compound; symmetry; functional; remark; formation enthalpy [eV atom⁻¹]
trigonal ScY2N3; No. 164; LDA; doubtful: it includes the strain energy of another functional's geometry; -2.1